DFT results

compound  case  method  remark  result
the reaction CH3C(O)2CHC(CH3)O* → acac* + O* on Ir(100)  acac: acetylacetonate  harmonic transition-state theory on optB88-vdW//rev-vdW-DF2  the same calculation in rev-vdW-DF2 missed its lab check on barriers  log10 of the forward rate constant in s⁻¹ (200 °C) 12.5; log10 of the forward rate constant in s⁻¹ (300 °C) 12.7; log10 of the forward rate constant in s⁻¹ (400 °C) 12.8; log10 of the backward rate constant in s⁻¹ (300 °C, per site at unit coverages) 8.2
the reaction Al(C2H5)3* → Al(C2H5)2* + C2H5* on Al/Ir-terminated IrAl(110) precovered with 2.9 PF3 per nm²  1.02 nm² cell  harmonic transition-state theory on r2SCAN+rVV10//rev-vdW-DF2  the same calculation in rev-vdW-DF2 missed its lab check on clean surfaces' barriers; a bond is so stretched that an adsorbate may be little more than its pieces; an adsorbed state may be short-lived; it may split as it lands; the barrier may be far too high, as the path may not begin at the reactant's lowest pose; the saddle has no imaginary mode on a rigid slab; may be too fast, as any rise to the separated fragments isn't counted  log10 of the forward rate constant in s⁻¹ (200 °C) 7.8; log10 of the forward rate constant in s⁻¹ (300 °C) 8.6; log10 of the forward rate constant in s⁻¹ (400 °C) 9.2
cyclo[CH(CH2CH3)CH2CH2CH2CH2]_ads → cyclo[C(CH2CH3)CH2CH2CH2CH2]_ads + H_ads at the Co/Si-terminated CoSi2(110) surface  -  harmonic transition-state theory on optB88-vdW//rev-vdW-DF2  the same calculation in rev-vdW-DF2 missed its lab check on barriers  log10 of the forward rate constant in s⁻¹ (200 °C) -0.8; log10 of the forward rate constant in s⁻¹ (300 °C) 1.6; log10 of the forward rate constant in s⁻¹ (400 °C) 3.2; log10 of the backward rate constant in s⁻¹ (300 °C, per site at unit coverages) 5.4; log10 of the reaction probability per collision from the gas (300 °C) -8.7
reaction HfH(cyclo[CCHCHCHCH])(NH)* → HfH(NH)* + cyclo[CCHCHCHCH]* on Hf/N-terminated HfN(100)  -  harmonic transition-state theory on r2SCAN+rVV10//rev-vdW-DF2  the same calculation in rev-vdW-DF2 missed its lab check on barriers; a much lower path may exist  log10 of the forward rate constant in s⁻¹ (200 °C) -9.2; log10 of the forward rate constant in s⁻¹ (300 °C) -5.3; log10 of the forward rate constant in s⁻¹ (400 °C) -2.5; log10 of the backward rate constant in s⁻¹ (300 °C, per site at unit coverages) 6.9